At the r2SCAN+U level, BiFeO3 (P4mm) shows a conduction-band density-of-states effective mass of 0.38 m0, an effective conduction band density of states (300 K) of 5.8e+18 cm^-3, an E(next same-spin CB) − E(lowest CB) of 0.73 eV, a hole effective mass of 0.91 m0, a hole density-of-states effective mass of 2.0 m0 and an effective DOS Nv (T = 300 K) of 7.3e+19 cm^-3.
At the r2SCAN+rVV10 level, Sn2CaGeTe4 (P2/m) shows an energy above hull (E_hull) of 60 meV atom⁻¹, a cohesive energy of 3.48 eV atom⁻¹, a D_calc of 5.82 g/cm³ and an E_form (SOC) of -0.569 eV atom⁻¹.
According to r2SCAN meta-GGA, ZnPtBa (P63/mmc) has a barium 5d density of states at the Fermi energy per eV per barium atom of 0.45, a platinum 5d density of states at the Fermi energy per eV per platinum atom of 0.13 and a zinc 3d density of states at the Fermi energy per eV per zinc atom of 0.006.
According to r2SCAN meta-GGA, Ga5IrY3 (P-62m) has an average volume per atom of 19.7 Å3/atom.
According to r2SCAN meta-GGA, MgSr6Te8O22 (P1) has a 5s-projected electron count per Te site in the occupied bands of 1.3, a band center ε_5s − E_VBM of occupied Te states of -9.30 eV, a 5p-projected electron count per Te site in the occupied bands of 2.1, a band center ε_5p − E_VBM of occupied Te states of -4.85 eV, a 2p-projected electron count per O site in the occupied bands of 5.1 and a band center ε_2p − E_VBM of occupied O states of -3.41 eV.
According to r2SCAN meta-GGA, Rb4H4Te2O10·10H2O (P-1) has an electron effective mass of 0.87 m0.
According to r2SCAN meta-GGA, BiPt12Mg3 (P4/mmm) has a mean Mg Bader volume of 4.9 Å3, a mean Pt Bader volume of 18.4 Å3 and a mean Bi Bader volume of 16.4 Å3.
According to r2SCAN meta-GGA, Hf4C2S (R-3m) has a D_calc of 11.7 g/cm³.